First-principles data

[optB88-vdW] OsSbTe (space group P21/c, no. 14), (010)-oriented surface, 9.8 Å thin film (remark: doubtful: it includes the strain energy of another functional's geometry): surface energy = 1.15 J/m²
[CHGNet 0.3.0 (machine-learned potential)] Rh6IrFe2 (space group C2/m, no. 12), (100)-oriented surface, 12.4 Å thin film: surface energy = 1.48 J/m²
[HSEsol] Co6NbTa6 (space group R-3m, no. 166), (10-11)-oriented surface, 12.6 Å thin film (remark: doubtful: it includes the strain energy of another functional's geometry): surface energy = 3.46 J/m²
[DFT-HSE06] PtV2 (space group Fmmm, no. 69), (001)-oriented surface, 5.9 Å thin film (remark: doubtful: it includes the strain energy of another functional's geometry): surface energy = 3.51 J/m²
[DFT-PBEsol] Pd2RuHf3 (space group P4/mmm, no. 123), (110)-oriented surface, 6.8 Å thin film: surface energy = 1.81 J/m²
[DFT-PBEsol] Ru3TiSc2Si3 (space group Amm2, no. 38), (010)-oriented surface, 17.4 Å thin film: surface energy = 2.40 J/m²
[MS0] RhIr2Cr (space group I-4m2, no. 119), (100)-oriented surface, 7.5 Å thin film (remark: doubtful: it includes the strain energy of another functional's geometry): surface energy = 3.09 J/m²
[LAK] Li2TaO3 (space group C2/m), (010) surface, 4.4 Å film (remark: doubtful: it includes the strain energy of another functional's geometry): surface energy = 2.02 J/m²
[N12] AuRh2La2 (space group P4/mbm, no. 127), (100)-oriented surface, 3.7 Å thin film (remark: doubtful: it includes the strain energy of another functional's geometry): surface energy = 1.09 J/m²
[SOGGA] NbAlO4 (space group C2/c, no. 15), (010)-oriented surface, 10.1 Å thin film (remark: doubtful: it includes the strain energy of another functional's geometry): surface energy = 1.72 J/m²
[MACE-MPA-0 (machine-learned potential)] Sn3Co2Y3 (space group C2/m, no. 12), (010)-oriented surface, 4.3 Å thin film: surface energy = 1.25 J/m²
[DFT-PBEsol] NaGeBiTe3 (space group P3m1, no. 156), (11-20)-oriented surface, 4.3 Å thin film: surface energy = 0.26 J/m²
[MACE-MPA-0 (machine-learned potential)] Sn2Cu2La3 (space group Immm, no. 71), (100)-oriented surface, 10.9 Å thin film: surface energy = 0.90 J/m²
[DFT-HSE06] MoTaN2 (space group P-3m1, no. 164), (10-10)-oriented surface, 12.4 Å thin film (remark: doubtful: it includes the strain energy of another functional's geometry): surface energy = 2.23 J/m²
[HISS] VInSe2 (space group P-6m2, no. 187), (11-20)-oriented surface, 4.9 Å thin film (remark: doubtful: it includes the strain energy of another functional's geometry): surface energy = 0.60 J/m²
[r²SCAN+D3(BJ)] YB2C2 (space group I4/mcm, no. 140), (101)-oriented surface, 8.5 Å thin film: surface energy = 1.98 J/m²